Computed values

Al4GaInN6 (P3m1), neutral vacant Al site (site 3 of 4), 36-atom simulation cell by PBE (remark: doubtful: the moment doesn't fit the electron count, so bands are partly filled on this k-mesh) → net μ_spin per cell 1.894 μB, max. atomic spin moment ms 0.432 μB
AlGaInN3 (P3m1), Pb replacing Al (site 1 of 2), site fraction 1/6 by PBEsol (remark: doubtful: the moment doesn't fit the electron count, so bands are partly filled on this k-mesh) → net μ_spin per cell 0.875 μB, max. atomic spin moment ms 0.135 μB
LiCH3S3 (Pna21), neutral vacant H site (site 3 of 3), 64-atom simulation cell by PBE+D3(BJ) → net μ_spin per cell 1 μB, max. atomic spin moment ms 0.215 μB
Al2Ga2GeO8 (Cm), neutral vacant Al site (4-fold site), 26-atom simulation cell by PBE → net μ_spin per cell 3 μB, max. atomic spin moment ms 0.504 μB
HfZrO4 (P-4m2), neutral Hf vacancy, 24-atom cell by PBEsol → net μ_spin per cell 4 μB, max. atomic spin moment ms 0.554 μB
Ti2ZrHfO8 (Cmm2), vanadium replacing Ti (site 1 of 2), 25% V doping by r2SCAN → net μ_spin per cell 1 μB, max. atomic spin moment ms 0.810 μB
SnAl4O8 (C2/m), neutral vacant Al site (4-fold site), 39-atom simulation cell by r2SCAN+D3(BJ) → net μ_spin per cell 3 μB, max. atomic spin moment ms 0.579 μB
BAl3P2As2 (P3m1), neutral Al-on-As antisite (next to 1 Al and 3 B), 32-atom cell by PBEsol (remark: doubtful: the moment doesn't fit the electron count, so bands are partly filled on this k-mesh) → net μ_spin per cell 1.556 μB, max. atomic spin moment ms 0.103 μB
Al5GaN6 (P3m1), Si replacing Al (site 3 of 5), 5% Si doping by PBEsol (remark: doubtful) → net μ_spin per cell 0.184 μB, max. atomic spin moment ms 0.010 μB
Sn2GeSi3N8 (Imm2), neutral interstitial F atom, 28-atom simulation cell by TPSS (remark: doubtful) → net μ_spin per cell 0.473 μB, max. atomic spin moment ms 0.043 μB
bcc Fe (Im-3m), Ag substituting for Fe, 1 in 32 by PBE (remark: doubtful) → net μ_spin per cell 71.07 μB
TlPF6 (R-3m), Pb substituting for Tl, under -1% of biaxial strain in the (0001) plane (on the ordered crystal's own axes), 1 in 4 by LDA → net μ_spin per cell 1 μB, max. atomic spin moment ms 0.985 μB